{"formula": "monoclinic Cu₂CdI₂Br₂", "sg": "No. 3", "xc": "HSE06", "calculated E_gap [eV]": 2.4}
{"formula": "KAgOsBr6", "sg": "P312", "xc": "HSE06", "calculated E_gap [eV]": 1.2}
{"formula": "monoclinic Hg₃ZrSe₂Cl₆", "sg": "No. 14", "xc": "HSE06", "calculated E_gap [eV]": 3.8}
{"formula": "orthorhombic MgVO₃", "sg": "No. 62", "xc": "HSE06", "calculated E_gap [eV]": 2.0}
{"formula": "Sc2FeC2", "sg": "Pnma", "xc": "HSE06", "calculated E_gap [eV]": 0.0}
{"formula": "double perovskite Sm₂CoMnO₆", "xc": "HSE06", "remark": "4f levels left out", "calculated E_gap [eV]": 2.6}
{"formula": "tetragonal Ba₂PuSbO₆", "sg": "No. 87", "xc": "HSE06", "calculated E_gap [eV]": 2.7}
{"formula": "monoclinic Ba₆Te₂Se₃S", "sg": "No. 12", "xc": "r2SCAN+rVV10", "calculated E_gap [eV]": 2.0}